First-principles data

Compound; Space group; Theory; Formation energy from the elements [eV per atom]; lab value
silicon(IV) oxide (SiO2); P6322; MACE-MPA-0+D3(BJ) (machine-learned potential); -3.0; SiO2 (α-quartz, P3121): formation enthalpy -911 kJ/mol (298 K)